Calculated properties

formula & functional & remark & result \\
\hline
amorphous 69.5La2O3·30.5HfO2 & r2SCAN+rVV10 & a learned potential made the glass; this method failed its lab check; its conductivities tend to be low & thermal conductivity at 100 K from Allen-Feldman theory 0.441 W/(m·K); thermal conductivity at 150 K from Allen-Feldman theory 0.570 W/(m·K); thermal conductivity at 200 K from Allen-Feldman theory 0.653 W/(m·K); thermal conductivity at 250 K from Allen-Feldman theory 0.706 W/(m·K); thermal conductivity at 400 K from Allen-Feldman theory 0.781 W/(m·K); thermal conductivity at 500 K from Allen-Feldman theory 0.802 W/(m·K) \\
amorphous Ge32As29Se39 & r2SCAN+rVV10 & a learned potential made the glass; this method failed its lab check; its conductivities tend to be low & thermal conductivity at 600 K from Allen-Feldman theory 0.189 W/(m·K) \\
amorphous Si0.65Al0.21Zr0.14O0.74N0.77 & r2SCAN+rVV10 & a learned potential made the glass; this method failed its lab check; its conductivities tend to be low & thermal conductivity at 100 K from Allen-Feldman theory 0.435 W/(m·K); thermal conductivity at 150 K from Allen-Feldman theory 0.666 W/(m·K); thermal conductivity at 200 K from Allen-Feldman theory 0.840 W/(m·K); thermal conductivity at 250 K from Allen-Feldman theory 0.970 W/(m·K); thermal conductivity at 400 K from Allen-Feldman theory 1.20 W/(m·K); thermal conductivity at 500 K from Allen-Feldman theory 1.28 W/(m·K) \\
amorphous Hf63Al37 oxide & r2SCAN+rVV10 & a learned potential made the glass; this method failed its lab check; its conductivities tend to be low & thermal conductivity at 100 K from Allen-Feldman theory 0.381 W/(m·K); thermal conductivity at 150 K from Allen-Feldman theory 0.550 W/(m·K); thermal conductivity at 200 K from Allen-Feldman theory 0.687 W/(m·K); thermal conductivity at 250 K from Allen-Feldman theory 0.790 W/(m·K); thermal conductivity at 400 K from Allen-Feldman theory 0.965 W/(m·K); thermal conductivity at 500 K from Allen-Feldman theory 1.02 W/(m·K) \\
amorphous Hf0.59Zr0.41O1.021N0.653 & r2SCAN+rVV10 & a learned potential made the glass; this method failed its lab check; its conductivities tend to be low & thermal conductivity at 600 K from Allen-Feldman theory 0.988 W/(m·K) \\
amorphous 21.2In2O3·42.4SnO2·36.4GeO2 & r2SCAN+rVV10 & a learned potential made the glass; this method failed its lab check; its conductivities tend to be low & thermal conductivity at 600 K from Allen-Feldman theory 0.822 W/(m·K) \\
amorphous 93.6TiO2·6.4Al2O3 & r2SCAN+rVV10 & a learned potential made the glass; this method failed its lab check; its conductivities tend to be low & thermal conductivity at 100 K from Allen-Feldman theory 0.539 W/(m·K); thermal conductivity at 150 K from Allen-Feldman theory 0.805 W/(m·K); thermal conductivity at 200 K from Allen-Feldman theory 0.999 W/(m·K); thermal conductivity at 250 K from Allen-Feldman theory 1.14 W/(m·K); thermal conductivity at 400 K from Allen-Feldman theory 1.37 W/(m·K); thermal conductivity at 500 K from Allen-Feldman theory 1.44 W/(m·K) \\
amorphous Ge44As8Te17Se31 & r2SCAN+rVV10 & a learned potential made the glass; this method failed its lab check; its conductivities tend to be low & thermal conductivity at 100 K from Allen-Feldman theory 0.164 W/(m·K); thermal conductivity at 150 K from Allen-Feldman theory 0.174 W/(m·K); thermal conductivity at 200 K from Allen-Feldman theory 0.178 W/(m·K); thermal conductivity at 250 K from Allen-Feldman theory 0.180 W/(m·K); thermal conductivity at 400 K from Allen-Feldman theory 0.183 W/(m·K); thermal conductivity at 500 K from Allen-Feldman theory 0.183 W/(m·K) \\